Calculated properties

all-amorphous Al2O3-on-InGaZnO4 stack, O atom (bonded to 1 Ga at 1.87 Å, 2 Zn at 2.04 to 2.17 Å and 1 In at 2.17 Å; 3.5 Å from the defect's centre; 4.1 Å into the amorphous InGaZnO4 from the interface) at interstitial H (charge +1; 4.7 Å into the amorphous InGaZnO4 from the interface) in a stack by r²SCAN ΔSCF on HSE06 geometries (remark: atoms' shifts narrowly missed their lab check; one small model of the interface; includes a wider rearrangement of the stack; not converged with the cell's size) -> ΔE_B(O 1s) referenced to the average line position inside the a-InGaZnO4 layer without the defect 1.02 eV
amorphous oxide with a metal composition of In:Ga:Zn = 1:1:2, O atom (bonded to 1 In, 1 Ga and 1 Zn at 1.83 to 2.12 Å), quenched structure 3, no defects by r²SCAN with semicore states (remark: such values missed their lab check; a learned potential made the glass) -> ¹⁷O quadrupolar coupling constant C_Q 5.62 MHz